## Rb8Li8Mg7FeO16 (Cm)
r2SCAN meta-GGA results
formation energy per atom: -2.03 eV atom⁻¹

## Zr20Ru4Sb8H (P1), no spin
r2SCAN meta-GGA results
formation energy per atom: -0.67 eV atom⁻¹

## Ba3Al5 (P63/mmc)
r2SCAN meta-GGA results
formation energy per atom: -0.29 eV atom⁻¹

## tetragonal NiCdIn4 (I4/mcm)
r2SCAN meta-GGA results
formation energy per atom: -0.06 eV atom⁻¹

## orthorhombic KGe3P3 (Pmc21)
r2SCAN meta-GGA results
formation energy per atom: -0.26 eV atom⁻¹

## CaIrF6 (R-3)
r2SCAN meta-GGA results
formation energy per atom: -2.64 eV atom⁻¹

## InSiSe3 (P-31m)
HSE06+D3 results
formation energy per atom: -0.60 eV atom⁻¹

## cubic Cu6ZrO8 (Fm-3m)
r2SCAN meta-GGA results
formation energy per atom: -1.30 eV atom⁻¹